Computed values

With PBEsol, we obtain for Co2HfSiGe (I4mm) (1 + 1 superlattice) a DOS near EF (about ±0.4 eV) of 0.608 states/eV per atom.
With PET-OMat-S (machine-learned potential), we obtain for PbMgSeTe (P63mc) an enthalpy of formation of -0.69 eV per atom.
With HSE06, we obtain for AuCoCaSi2 (No. 119) (remark: doubtful) an enthalpy of formation of -0.50 eV per atom.
Calculations on MnCoRu4Sb2 (P4/mmm) (2 + 2 superlattice) with r2SCAN (remark: not the ground state) yield a DOS near EF (about ±0.4 eV) of 0.578 states/eV per atom, a spin polarization near EF of 49.76 % and a largest on-site spin moment of 3.685 μ_B.
Calculations on GaAlCu2Te4 (No. 82) ((1+1) SL) with PBEsol (remark: doubtful) yield an effective mass of electrons of 0.20 m₀.
With optB86b-vdW, we obtain for Sc2SeSF2 (No. 99) ((1+1) SL) an effective mass of electrons of 0.49 m₀.
With mBEEF, we obtain for InCuAuNi (No. 131) (remark: doubtful: it includes the strain energy of another functional's geometry) an enthalpy of formation of -0.12 eV per atom.
With HSE06, we obtain for CuPN2 (No. 122) a volume per atom of 9.6 A^3/atom.
With MACE-MPA-0+D3(BJ) (machine-learned potential), we obtain for CdAgCsSe2 (No. 119) a volume per atom of 28.5 A^3/atom.
With r2SCAN+D3(BJ), we obtain for NbSeS (C2/m) a DOS near EF (about ±0.4 eV) of 0.520 states/eV per atom.
With HSE06, we obtain for Mo2Ti2GeSi (No. 99) (remark: doubtful: it includes the strain energy of another functional's geometry) an enthalpy of formation of -0.27 eV per atom.
With LDA, we obtain for TaSi (Pnma) (remark: doubtful: it includes the strain energy of another functional's geometry) an enthalpy of formation of -0.46 eV per atom.